compound, symmetry, case, theory, electronic density of states near the Fermi level (within about 0.4 eV) [states/eV per atom]
Sr₂Cu₄GaSn₃, P4̄m2, "neutral gallium antisite on the tin site (4-fold site), periodic cell with 30 atoms", HISS, 0.349